Computed values

Zr3ON (#148); r²SCAN with the coupling to phonons; linear specific heat coefficient γel (r2SCAN, incl. any SOC correction) 9.98 mJ/(mol K²)